crystal  space group  case  method  remark  result
pyrochlore AgTaO3  Fd-3m  -  PW91  -  reciprocal of the direction-averaged inverse hole effective mass 1.096 mₑ
cinnabar (HgS)  P3221  -3% biaxial strain in the (0001) plane, other dimensions held  LDA  -  reciprocal of the direction-averaged inverse hole effective mass 0.499 mₑ; energy relative to the unstrained structure 13.15 meV/atom; average in-plane normal stress (+ tensile, − compressive) -3.243 GPa
cubic Pb2ZrSnO6  Fm-3m  -  PBEsol  -  cell volume per atom 13.8 Å^3/atom
ferroelectric NaNO2  -  ε_biax = -3.6% in the (100) plane  LDA  -  energy relative to the unstrained structure 8.531 meV/atom; average in-plane normal stress (+ tensile, − compressive) -3.115 GPa
monoclinic Mg3GeO4  Cm  at 3 gigapascals  rev-vdW-DF2  -  calculated bandgap 2.19 eV
monoclinic Cd3Se3O10  P21  ε_biax = -4.5% in the (010) plane  PBEsol  -  distance from oxygen to the furthest atom in its first coordination sphere 1.764 Å; perpendicular strain ε_⊥ along the (010) normal 3.619 %
trigonal VMoC  P3m1  ε_biax = +0.5% in the (11-20) plane  r²SCAN  -  near-Fermi-level density of states (DOS, window half-width ≈ 0.2 eV) 0.480 states/eV per atom; average Fermi velocity 4.789 10⁵ m/s; energy relative to the unstrained structure 0.976 meV/atom; average in-plane normal stress (+ tensile, − compressive) 2.844 GPa
trigonal YbMg2Sb2  P-3m1  ε_biax = +0.75% in the (0001) plane  PET-OMat-S (machine-learned potential)  doubtful: it relaxed to a cell whose proportions differ from the given one's by over 8%  frequency of the lowest Γ-point optical mode (negative values denote imaginary frequencies) 84.14 1/cm